Within r²SCAN, tetragonal NaPd2In [I4/mmm] is found to have a bulk modulus B of 96 GPa.